DFT results

Compound  Symmetry  Theory  ΔEf [eV per atom]
SbB3N4  P-4m2  PET-OMat-S (machine-learned potential)  -0.40
CsGeFBr2  P21/m  vdW-DF2  -1.87